ScNiNS [P4/mmm]
functional: mBEEF
reflectance at 589 nm: 42.21 %
refractive index at 589 nm: 1.244
extinction coefficient at 589 nm: 1.891
refractive index at 193 nm: 1.802
extinction coefficient at 193 nm: 1.503

intermetallic Ba$_{2}$IrCuCd$_{4}$ [Amm2]
functional: PET-MAD-S 1.6 (machine-learned potential)
shear modulus (Hill average): 18.29 GPa
Young's modulus (Hill average): 47.24 GPa
Poisson's ratio (Hill average): 0.292
longitudinal speed of sound in a polycrystal: 2.797 km/s
transverse speed of sound in a polycrystal: 1.517 km/s
elastic Debye temperature: 171.0 K

intermetallic YAu$_{2}$GaAl [P4/nmm]
functional: PBEsol
remark: doubtful: two programs disagree under PBEsol
refractive index at 193 nm: 0.974

C$_{6}$H$_{8}$N$_{10}$O$_{10}$ [P$\bar{1}$]
functional: B3PW91
calculated band gap: 3.91 eV